Calculated properties

third intermediate in the aqueous cleavage of the Si-N bond of Si(NH2)3-N(SiH3)2 (a cluster model of silicon nitride) by HF with HCl, 3 further explicit waters, etchant at 1 mol/L, its parts already together, associative path; at this point: adduct | B3LYP-D4/C-PCM | internuclear distance of the scissile Si–N bond to the leaving group: 1.733 Å | Si–O distance to the incoming group: 1.635 Å | new bond–leaving group bond angle: 119 degrees